Calculated properties

Compound  Case  Method  Remark  Result
amorphous multicomponent oxide with In, Ga and Zn cations in a mole ratio of 2:3:1  O atom (bonded to 2 In and 1 Ga; 2.61 Å from the defect) at interstitial H (charge -1; as H on metal; nearest metals Ga at 1.6 Å, Zn at 1.7 Å, Ga at 2.5 Å, Ga at 3.0 Å and In at 3.0 Å)  LAK on r²SCAN geometries  such values missed their lab check; a learned potential made the glass; usually not the lowest form at this charge; includes a lasting rearrangement of the glass  ¹⁷O C_Q 4.78 MHz
amorphous multicomponent oxide with In, Ga and Zn cations in a mole ratio of 3:1:1  O atom (bonded to 2 In and 2 Zn at 2.01 to 2.15 Å), quenched, defect-free, sample ID 2  LAK on r²SCAN geometries  such values missed their lab check; a learned potential made the glass  ¹⁷O C_Q 2.28 MHz
amorphous Ga-Zn oxide (Ga:Zn = 1:2)  O atom (bonded to 2 Ga and 1 Zn; 3.53 Å from the defect) at interstitial H (charge +1; as a hydroxyl; nearest metals Ga at 2.4 Å, Zn at 2.5 Å, Zn at 2.6 Å, Ga at 2.8 Å and Zn at 3.1 Å)  HSE06 on r²SCAN geometries  such values missed their lab check; a learned potential made the glass  ¹⁷O C_Q 5.97 MHz
amorphous Ga2O3  O atom (bonded to 3 Ga at 1.86 to 1.89 Å) (the 3rd highest in coupling of 3 such), quenched, defect-free, sample ID 1  r²SCAN  such values missed their lab check; a learned potential made the glass  ¹⁷O C_Q 5.39 MHz; η (EFG) 0.38
amorphous InGaZnO4 (cooled at 270 K/ps)  O atom (bonded to 1 In and 2 Ga; to 2 In and 2 Ga without the defect; 3.10 Å from the defect) at an O vacancy (charge 0; the missing O was bonded to 2 In and 1 Ga; nearest metals In at 1.7 Å, In at 1.8 Å, Ga at 2.4 Å, Ga at 3.5 Å and In at 3.7 Å)  LAK on r²SCAN geometries  such values missed their lab check; a learned potential made the glass; includes a lasting rearrangement of the glass  ¹⁷O C_Q 2.78 MHz
amorphous multicomponent oxide with In, Ga and Zn cations in a mole ratio of 4:1:1  O atom (bonded to 2 In and 1 Ga; 3.27 Å from the defect) at an O vacancy holding one H (charge +1; as H on metal; the missing O was bonded to 3 In and 1 Ga; nearest metals In at 2.2 Å, In at 2.3 Å, Zn at 2.8 Å, In at 2.8 Å and Ga at 3.3 Å)  r²SCAN  such values missed their lab check; a learned potential made the glass; the sign means little, as η is near 1  ¹⁷O C_Q 2.85 MHz; η (EFG) 0.97
amorphous In-Ga-Zn oxide (In:Ga:Zn = 1:3:6)  O atom (bonded to 2 Ga and 1 Zn; 3.07 Å from the defect) at an O vacancy (charge +2; the missing O was bonded to 1 Ga and 3 Zn; nearest metals Zn at 2.2 Å, Ga at 2.5 Å, Zn at 2.6 Å, Zn at 2.7 Å and Zn at 3.4 Å)  HSE06 on r²SCAN geometries  such values missed their lab check; a learned potential made the glass  ¹⁷O C_Q 5.54 MHz
amorphous multicomponent oxide with In, Ga and Zn cations in a mole ratio of 2:1:1  O atom (bonded to 2 In, 1 Ga and 1 Zn; 3.50 Å from the defect) at an O vacancy holding two H (charge +2; as one H on metal and a hydroxyl; the missing O was bonded to 1 In, 1 Ga and 1 Zn; nearest metals Ga at 1.8 Å, Zn at 2.1 Å, In at 2.1 Å, Ga at 3.0 Å and Zn at 3.6 Å)  HSE06 on r²SCAN geometries  such values missed their lab check; a learned potential made the glass; includes a lasting rearrangement of the glass  ¹⁷O C_Q 2.60 MHz
a-InZnO (In:Zn = 1:3)  O atom (bonded to 1 In and 3 Zn; 2.97 Å from the defect) at interstitial H (charge +1; as a hydroxyl; nearest metals Zn at 2.3 Å, Zn at 2.4 Å, Zn at 2.4 Å, Zn at 2.6 Å and Zn at 2.6 Å)  LAK on r²SCAN geometries  such values missed their lab check; a learned potential made the glass  ¹⁷O C_Q 3.22 MHz
amorphous multicomponent oxide with In, Ga and Zn cations in a mole ratio of 1:4:1  O atom (bonded to 2 In and 1 Ga; 3.15 Å from the defect) at an O vacancy (charge 0; the missing O was bonded to 1 In and 2 Ga; nearest metals In at 1.1 Å, Ga at 1.5 Å, Ga at 3.2 Å, Ga at 3.3 Å and Ga at 3.4 Å)  r²SCAN  such values missed their lab check; a learned potential made the glass; includes a lasting rearrangement of the glass  ¹⁷O C_Q 4.77 MHz; η (EFG) 0.48
amorphous multicomponent oxide with In, Ga and Zn cations in a mole ratio of 2:2:1  O atom (bonded to 3 Ga at 1.84 to 2.07 Å), quenched, defect-free, sample ID 7  LAK on r²SCAN geometries  such values missed their lab check; a learned potential made the glass  ¹⁷O C_Q 3.02 MHz
amorphous multicomponent oxide with In, Ga and Zn cations in a mole ratio of 4:2:3  O atom (bonded to 3 In and 1 Zn at 2.08 to 2.35 Å), quenched, defect-free, sample ID 2  LAK on r²SCAN geometries  such values missed their lab check; a learned potential made the glass  ¹⁷O C_Q 3.78 MHz
amorphous multicomponent oxide with In, Ga and Zn cations in a mole ratio of 5:1:3  O atom (bonded to 1 In, 1 Ga and 2 Zn; 3.10 Å from the defect) at an O vacancy holding two H (charge 0; as two H on metals; the missing O was bonded to 3 In and 1 Ga; nearest metals Ga at 1.9 Å, In at 2.3 Å, In at 2.3 Å, In at 2.4 Å and In at 3.5 Å)  LAK on r²SCAN geometries  such values missed their lab check; a learned potential made the glass  ¹⁷O C_Q 2.45 MHz
amorphous In-Zn oxide (In:Zn = 1:2)  O atom (bonded to 1 In and 2 Zn; 3.52 Å from the defect) at an O vacancy (charge 0; the missing O was bonded to 2 In and 2 Zn; nearest metals In at 2.0 Å, Zn at 2.0 Å, Zn at 2.1 Å, In at 2.4 Å and Zn at 3.4 Å)  HSE06 on r²SCAN geometries  such values missed their lab check; a learned potential made the glass; it may ionize in a larger cell  ¹⁷O C_Q 5.04 MHz
amorphous multicomponent oxide with In, Ga and Zn cations in a mole ratio of 1:3:2  O atom (bonded to 1 In and 3 Zn; 3.31 Å from the defect) at an O vacancy (charge 0; the missing O was bonded to 2 In, 1 Ga and 1 Zn; nearest metals In at 1.4 Å, Ga at 1.6 Å, In at 2.5 Å, Zn at 2.6 Å and Ga at 3.7 Å)  LAK on r²SCAN geometries  such values missed their lab check; a learned potential made the glass  ¹⁷O C_Q -2.80 MHz
a-InZnO (In:Zn = 2:1)  O atom (bonded to 2 In and 2 Zn; 2.77 Å from the defect) at interstitial H (charge -1; as H on metal; nearest metals Zn at 1.6 Å, In at 2.1 Å, In at 3.1 Å, In at 3.6 Å and Zn at 3.6 Å)  LAK on r²SCAN geometries  such values missed their lab check; a learned potential made the glass; usually not the lowest form at this charge; the sign means little, as η is near 1  ¹⁷O C_Q 1.15 MHz
a-InGaO (In:Ga = 1:1)  O atom (bonded to 2 In and 1 Ga; to 3 In and 1 Ga without the defect; 2.06 Å from the defect) at an O vacancy (charge +2; the missing O was bonded to 1 In and 2 Ga; nearest metals In at 2.1 Å, Ga at 2.2 Å, Ga at 2.3 Å, Ga at 2.7 Å and Ga at 3.2 Å)  LAK on r²SCAN geometries  such values missed their lab check; a learned potential made the glass; includes a lasting rearrangement of the glass  ¹⁷O C_Q -3.17 MHz
amorphous In-Ga-Zn oxide (In:Ga:Zn = 3:1:2)  O atom (bonded to 2 In, 1 Ga and 1 Zn; to 1 In, 1 Ga and 2 Zn without the defect; 3.08 Å from the defect) at an O vacancy (charge +2; the missing O was bonded to 2 In and 1 Ga; nearest metals In at 2.2 Å, In at 2.5 Å, Ga at 3.0 Å, Ga at 3.1 Å and In at 3.3 Å)  LAK on r²SCAN geometries  such values missed their lab check; a learned potential made the glass; includes a lasting rearrangement of the glass  ¹⁷O C_Q -1.66 MHz
amorphous In2O3  O atom (bonded to 3 In; 3.28 Å from the defect) at interstitial H (charge -1; as a hydroxyl; nearest metals In at 2.5 Å, In at 2.5 Å, In at 2.6 Å, In at 2.8 Å and In at 2.8 Å)  HSE06 on r²SCAN geometries  such values missed their lab check; a learned potential made the glass; it may ionize in a larger cell; metals trap two of the electrons, and in HSE06 such forms are almost never as stable as charge +1; includes a lasting rearrangement of the glass  ¹⁷O C_Q 4.08 MHz
amorphous In-Ga-Zn oxide (In:Ga:Zn = 2:1:3)  O atom (bonded to 1 Ga and 2 Zn at 1.84 to 2.09 Å), defect-free, quenched sample 2  r²SCAN with semicore states  such values missed their lab check; a learned potential made the glass  ¹⁷O C_Q -3.46 MHz
amorphous multicomponent oxide with In, Ga and Zn cations in a mole ratio of 5:1:6  O atom (bonded to 2 In, 1 Ga and 1 Zn; 3.24 Å from the defect) at an O vacancy holding two H (charge 0; as two H on metals; the missing O was bonded to 2 In and 1 Ga; nearest metals Ga at 1.8 Å, In at 2.1 Å, Zn at 3.0 Å, In at 3.2 Å and Zn at 3.4 Å)  HSE06 on r²SCAN geometries  such values missed their lab check; a learned potential made the glass; includes a lasting rearrangement of the glass  ¹⁷O C_Q 3.84 MHz
a-InZnO (In:Zn = 5:1)  O atom (bonded to 2 In and 2 Zn at 1.95 to 2.16 Å), quenched, defect-free, sample ID 2  r²SCAN  such values missed their lab check; a learned potential made the glass  ¹⁷O C_Q -3.53 MHz; η (EFG) 0.70
amorphous In-Ga oxide (In:Ga = 1:2)  O atom (neighbours Ga at 1.85 Å (which has 4 O), Ga at 1.90 Å (3 O), Ga at 1.93 Å (4 O); 2.2 Å from the defect) at an O vacancy (charge 0; the missing O was bonded to 4 Ga; nearest metals Ga at 1.8 Å, Ga at 2.1 Å, Ga at 2.3 Å, Ga at 2.3 Å and Ga at 3.2 Å)  r²SCAN  such values missed their lab check; a learned potential made the glass  ¹⁷O C_Q 5.79 MHz; η (EFG) 0.45
amorphous In-Ga-Zn oxide (In:Ga:Zn = 3:2:1)  O atom (bonded to 2 In and 2 Ga; to 2 In and 1 Ga without the defect; 3.14 Å from the defect) at an O vacancy holding one H (charge -1; as H on metal; the missing O was bonded to 2 In, 1 Ga and 1 Zn; nearest metals Ga at 2.1 Å, In at 2.1 Å, Zn at 2.4 Å, In at 2.5 Å and In at 3.6 Å)  LAK on r²SCAN geometries  such values missed their lab check; a learned potential made the glass; metals trap two of the electrons, and in HSE06 such forms are almost never as stable as charge +1; includes a lasting rearrangement of the glass  ¹⁷O C_Q 3.14 MHz